First-principles data

* clean, distorted cubic TaN(100) surface, surface Ta atom (bonded to 5 N, and to N of the adsorbate; 0.6 Å below the adsorbate-free surface's top heavy atom) beside intact adsorbed HNMe2, coverage 0.65 × 10¹⁴ cm⁻²: r2SCAN+rVV10 (remark: the thin slab distorts; the surface is metastable, as it has a lower form) smallest bond length d(Ta–N) 2.22 Å, longest Ta–N bond 2.27 Å, bond length between surface Ta and adsorbate N 2.34 Å
* a-HfO2 functionalized with OH at 6.7 groups/nm², Ta atom (in C12H29N3Ta; bonded to 3 N, and to 2 O of the surface) of the adsorbed product of the step O-H* + Ta(NtBu)(NEt2)3 → O-Ta(NtBu)(NEt2)2* + HNEt2, coverage 0.84 × 10¹⁴ cm⁻²: r2SCAN+rVV10 (remark: one small patch, and a learned potential made the glass; the product may have lower forms) smallest bond length d(Ta–N) 1.77 Å, longest Ta–N bond 2.04 Å, shortest Ta(adsorbate)–O(surface) bond length 2.07 Å, longest Ta–O bond length to the surface 2.19 Å, z coordinate relative to the highest non-hydrogen atom of the slab without adsorbate 0.9 Å